| formula | symmetry | system | method | computed widest gap near the Fermi level [eV] | computed gap between filled and empty levels [eV] |
|---|---|---|---|---|---|
| hexagonal Cd2ZnS3 | No. 186 | Al atom occupying a Zn lattice site (Al_Zn), site fraction 1/6 | hybrid DFT (HSE06) | 1.972 | 0.000 |